crystal	system	method	remark	segregation energy from an interstitial site in bulk Mo (negative if bound) (most stable site) [eV]
H solute at the Σ9(114)[1$\bar{1}$0] STGB in bcc Mo	one segregated atom for every 0.84 nm² of boundary	RPBE	the same calculation in r2SCAN missed its lab check	-0.84